Computed values

- CaCuSn₃ (100) [I4mm, #107]: DFT (r2SCAN) surface energy 0.5 J m⁻²
- ScZr3 [P63/mmc], (0001) surface: r2SCAN+rVV10 surface energy 1.8 J m⁻²
- Ga₁₅Ge₄MoSb₈Te₄ (011) [P1, #1]: r2SCAN+rVV10 (remark: may be polar) surface energy 0.7 J m⁻²
- O₆SnTi₂ (100) [P4₂/mnm, #136]: DFT (r2SCAN) surface energy 1.0 J m⁻²
- Zr4Co3Ni [Im-3m], (111) surface: DFT (r2SCAN) surface energy 2.2 J m⁻²
- ZrSb₂ (zirconium diantimonide) [Pnnm, #58], (120) facet: DFT (r2SCAN) surface energy 0.9 J m⁻²
- Hf3FeSi3 [C2/m], (20-1) surface: DFT (r2SCAN) surface energy 2.0 J m⁻²
- ordered AgGaTe₁.₅Se₀.₅ (101) [C2, #5]: r2SCAN+rVV10 surface energy 0.4 J m⁻²
- N₂OTi₆ (110) [P4₂/mnm, #136]: r2SCAN+rVV10 surface energy 2.7 J m⁻²
- CdS₃Zn₂ (510) [C222₁, #20]: DFT (r2SCAN) surface energy 0.6 J m⁻²
- ReCd11As24 [C222], (001) surface: DFT (r2SCAN) surface energy 0.5 J m⁻²
- As₇In₃₂P₂₄Ru (011) [P1, #1]: r2SCAN+rVV10 surface energy 0.8 J m⁻²